| Crystal | Space group | Functional | Result |
|---|---|---|---|
| MgO₃Zr | R3c | r2SCAN | band gap pressure coefficient 8.5 meV/GPa; calculated volumetric deformation potential of the energy gap -1.35 eV; calculated slope of the minimum direct gap vs. ln(V/V0) -1.31 eV; hydrostatic bulk modulus 160 GPa |
| Cr₄CuFeS₄Se₄ | F4̄3m | r2SCAN | band gap pressure coefficient -27.1 meV/GPa; calculated volumetric deformation potential of the energy gap 2.25 eV; calculated slope of the minimum direct gap vs. ln(V/V0) 0.86 eV; slope of ln(magnetic moment) vs. ln(volume) 0.52; hydrostatic bulk modulus 82.8 GPa |